DFT results

crystal	space group	case	theory	result
Cu$_{2}$Pt	P-3m1	(11-20) face, slab thickness = 5.4 Å	DFT (PBE)	density of electronic states g(E) within roughly 0.2 eV on either side of the Fermi level 0.420 states/eV per atom
WC-type NNb	-	C dopant on a N site ($\mathrm{C_{N}}$), substitution level 1/18	DFT (PBEsol)	length of lattice vector a 2.940 Å; cell length c 2.854 Å; average distance from the dopant site to its 6 nearest neighbors 2.217 Å; ΔV/V (per-atom volumes) 0.222 %
CdTe$_{3}$Zn$_{2}$	I-4m2	(100) face, slab thickness = 8.8 Å	DFT (PBEsol)	average nearest-neighbor distance 2.624 Å; vertical distance between the film's topmost and bottommost nuclei 7.108 Å; minimum interatomic distance 2.578 Å
BaSrZnWO6	F-43m	-	WC	formation energy from the elements -2.52 eV/atom